First-principles data

1. CsSrH3 (space group Pm-3m, No. 221): SevenNet-0 (machine-learned potential) bulk modulus B 21 GPa